First-principles data

Calculations on calcium dioxide (I4/mcm) with the study of doping limits (r2SCAN+rVV10, against HSE06's band edges) yield a p-type doping limit above the valence-band top of -1.27 eV and a n-type doping limit below the conduction-band bottom of 3.64 eV.
Calculations on Ni7Si (111) (P4332) with r²SCAN yield a surface energy of 2.0 J/m2.